Calculated properties

K3SeF (Pm-3m) was studied in r2SCAN+rVV10, where its mean Bader charge (K) equals 0.81 e, its mean Bader charge (Se) equals -1.55 e and its mean Bader charge (F) equals -0.87 e.